{"formula": "HfZrO4", "sg": "Pc", "case": "Sc on Hf's site next to Sc on Hf's site, polar orthorhombic phase, Hf and Zr in alternate (001) planes, charge -1, spin 1/2, about C1 symmetry, nucleus: Sc with 7 O at 2.11 to 2.31 Å, part of the defect, 2.15 Å from the atom with the most spin", "xc": "DD-PBE0 on HSE06 geometries", "remark": "transition-metal guests' couplings missed their lab check; this charge is never the stable one", "isotropic component of the ⁴⁵Sc hyperfine interaction [MHz]": -15.3, "⁴⁵Sc dipolar hyperfine coupling constant T (A∥ = a_iso + 2T) [MHz]": -0.31}